Q: What does DFT (r2SCAN) give for a (11-20)-oriented surface of hexagonal Th-Ni-Ir compound ThNi2Ir3 in P6/mmm, no. 191 (spin-unpolarized)?
A: The vacuum work function is 4.46 eV.

Task: estimate the DFT (r2SCAN) result for a (10-14)-oriented surface of hexagonal titanium beryllium boride TiBeB in P63/mmc, no. 194.
Answer: vacuum work function 4.36 eV

Q: What does r2SCAN+D4 give for a (10-12)-oriented surface of trigonal Bi4GeTe4 in P-3m1, no. 164?
A: The vacuum work function is 4.17 eV.

Task: estimate the DFT (r2SCAN) result for a (10-10)-oriented surface of NiAs-type PtSb.
Answer: vacuum work function 4.61 eV

Task: estimate the DFT-PBEsol result for a (10-11)-oriented surface of hexagonal La-Mg-Ni-Ga compound La3Mg3Ni2Ga in P-62m, no. 189 (spin-unpolarized).
Answer: vacuum work function 3.22 eV

Task: estimate the DFT (r2SCAN) result for a (201)-oriented surface of monoclinic Y4GeS4 in C2/m, no. 12.
Answer: vacuum work function 3.92 eV

Task: estimate the DFT (r2SCAN) result for a (100)-oriented surface of orthorhombic scandium platinum germanide ScPtGe in Pnma, no. 62.
Answer: vacuum work function 2.92 eV

Q: What does DFT (r2SCAN) give for the (001) surface of Ti3BN in P21/m?
A: The vacuum work function is 3.20 eV.